First-principles data

Nb3B4 (Immm) was studied in r²SCAN, where its Δa/a (%) per 1% ΔV/V equals 0.31, its Δb/b (%) per 1% ΔV/V equals 0.37 and its percent change in lattice parameter c per 1% change in volume equals 0.33. TaPd (P4/nmm) was studied in r²SCAN, where its Δa/a (%) per 1% ΔV/V equals 0.30 and its percent change in lattice parameter c per 1% change in volume equals 0.40. Within r²SCAN, Zr5Pb3O (P6_3/mcm) is found to have a Δa/a (%) per 1% ΔV/V of 0.32 and a percent change in lattice parameter c per 1% change in volume of 0.36. CuAl2-type Ta2Ni was studied in r²SCAN, where its Δa/a (%) per 1% ΔV/V equals 0.33 and its percent change in lattice parameter c per 1% change in volume equals 0.33. K3CrO4 (Fmm2) was studied in r²SCAN+U, where its Δa/a (%) per 1% ΔV/V equals 0.35, its Δb/b (%) per 1% ΔV/V equals 0.15 and its percent change in lattice parameter c per 1% change in volume equals 0.50. K2ZnBr4 (P21) was studied in r²SCAN+rVV10, where its Δa/a (%) per 1% ΔV/V equals 0.39, its Δb/b (%) per 1% ΔV/V equals 0.39 and its percent change in lattice parameter c per 1% change in volume equals 0.19. Within r²SCAN, TmAsS (Pnma) is found to have a Δa/a (%) per 1% ΔV/V of 0.37, a Δb/b (%) per 1% ΔV/V of 0.29 and a percent change in lattice parameter c per 1% change in volume of 0.33. Within r²SCAN, AgCu2F6 (C2/m) is found to have a Δa/a (%) per 1% ΔV/V of 0.00, a Δb/b (%) per 1% ΔV/V of 0.17 and a percent change in lattice parameter c per 1% change in volume of 0.82. Within r²SCAN, MgZn2O3 (Imm2) is found to have a Δa/a (%) per 1% ΔV/V of 0.32, a Δb/b (%) per 1% ΔV/V of 0.33 and a percent change in lattice parameter c per 1% change in volume of 0.36. Within r²SCAN+U, lanthanum chromate(V) (I4_1/amd) is found to have a Δa/a (%) per 1% ΔV/V of 0.44 and a percent change in lattice parameter c per 1% change in volume of 0.12. FePd5 (Cmmm) was studied in r²SCAN, where its Δa/a (%) per 1% ΔV/V equals 0.32, its Δb/b (%) per 1% ΔV/V equals 0.32 and its percent change in lattice parameter c per 1% change in volume equals 0.36. Sn2GeF8 (C2/m) was studied in r²SCAN+rVV10, where its Δa/a (%) per 1% ΔV/V equals 0.23, its Δb/b (%) per 1% ΔV/V equals 0.07 and its percent change in lattice parameter c per 1% change in volume equals 0.71.